Simulation summary

Ga vacancy with added 2 H near the interface of SiO2 on the polar faces of GaN, at a depth of 3.3 Å in GaN, measured from interface 1 between its Ga face (0001) and SiO₂ by hybrid DFT (HSE06) (remark: one site in one model) => net spin moment of the cell at charge -1 0.00 μ_B